DFT results

aqueous conversion of [Hf(HO2)(O2)(OH)3(H2O)]²⁻ (distorted pentagonal bipyramidal, singlet, ligand bound by 3 O, protonated at O) to [Hf(HO2)2(OH)4]²⁻ (octahedral, singlet, ligand bound by 2 O, protonated at O ×2), balanced by liquid water; ligand, in any protonation state: peroxide
functional: PBE0-D3(BJ)/SMD//B3LYP-D4 with no outer waters
remark: not checked against measurements
change in standard Gibbs free energy at 25 °C: -0.6 kJ/mol

4H-SiC in P63mc, interstitial N, 4H polytype, charge +1, C1 but nearly Cs symmetry
functional: r2SCAN
N–C bond length at the defect: 1.323 Å
total spin magnetic moment: 0 Bohr magnetons

the gas-phase ion-pair formation e⁻ + CoF(CO)2 → Co(CO)2⁺ + F⁻ + e⁻
functional: ωB97M-V//ωB97X-D3(BJ)
remark: not checked against measurements
thermochemical threshold E_th(0 K): 8.01 eV

monoclinic HfO2 in P21/c, H_{i}–C_{O} center, O site surrounded by 3 Hf atoms averaging 2.08 Å away, m_tot(q = +2) = 1 μB, m_tot(q = +1) = 0 μB
functional: HISS
remark: it has rearranged away from the named sites; one charge is never the lowest (negative U); such values missed their lab check
vertical luminescence energy for conduction-band electron capture, initial defect charge +2: 2.33 eV
vertical absorption energy for exciting an electron from the defect at charge +1 to the conduction band: 4.78 eV

amorphous InGaZnO4 with a low mass density of 5.24 g cm⁻³, Zn atom (neighbours O at 1.90, 1.98 and 2.06 Å; H at 1.62 Å; nearest metal Zn at 2.77 Å; 1.62 Å from the defect) at an O vacancy holding two H (charge 0; as two H on metals; the missing O was bonded to 2 In and 2 Zn; nearest metals In at 1.9 Å, In at 2.2 Å, Zn at 2.3 Å, Zn at 2.3 Å and Ga at 3.4 Å)
functional: LAK on r2SCAN geometries
remark: such values missed their lab check; a learned potential made the glass; the sign means little, as η is near 1
⁶⁷Zn C_Q: 25.0 MHz
quadrupole asymmetry parameter η: 0.91

WC in P-6m2, randomly placed H atoms on C sites, 11.8 per 100 lattice sites, or 24% of the C sites
functional: PBEsol
remark: not fully relaxed
mass density: 15.7 g/cm^3
volume change relative to the perfect crystal with the same number of lattice sites (uncertainty at least 0.5 percentage points): -0.7 %

bcc W symmetric tilt Σ9 (114)/[1-10] GB with F solute, one segregated atom for every 0.85 nm² of boundary
functional: RPBE
remark: only its sign in r2SCAN was checked against measurements
Δ(2γ_int) per solute atom in the Rice-Wang model, solute in the as-cleaved position (negative = embrittling): -4.01 eV

clean ruthenium (0001) surface, aniline adsorbed, slab cell with a surface area of 1.01 nm²
functional: r2SCAN+rVV10
closest approach of the molecule's C to any surface Ru atom: 2.15 Å
closest approach of the molecule's N to any surface Ru atom: 2.21 Å
largest relative increase in intramolecular C–C bond length on adsorption: 4 %
net Bader charge of the adsorbed molecule: -0.29 e

V_O near the interface of m-HfO2 (001) over amorphous SiO2, 2.6 Å into monoclinic HfO2 from interface 2, site bonded to 4 Hf
functional: TASK
remark: one site in one model; the same calculation in HSE06 missed its lab check
CTL (+2/+1) relative to the m-HfO2 VBM: 3.73 eV
CTL (+1/0) relative to the m-HfO2 VBM: 3.85 eV

gas-phase ion-pair formation e⁻ + Ag(allyl) → Ag⁺ + allyl⁻ + e⁻
functional: CCSD(T)//ωB97X-D3(BJ)
remark: not checked against measurements
thermochemical threshold E_th(0 K): 8.41 eV

gas-phase reaction Ir(hfac)(C2H4)2 → Ir(hfac)(C2H4) + C2H4, hfac: hexafluoroacetylacetonato
functional: PBE0-D3(BJ)
remark: not checked against measurements
bond dissociation enthalpy at 298 K: 237.4 kJ/mol
reaction entropy at a temperature of 298 K and a pressure of 1 bar: 184 J/(mol K)

Os in P63/mmc, (10-11) top surface, current in that plane and perpendicular to [-12-10], single crystal with fully diffuse surfaces
functional: r2SCAN + a Boltzmann size-effect model
remark: not checked against measurements
ρ(295 K) of a square wire, w = h = 5 nm: 15.7 μΩ cm
ρ(295 K) of a square wire, w = h = 10 nm: 10.9 μΩ cm
ρ(295 K) of a square wire, w = h = 20 nm: 8.50 μΩ cm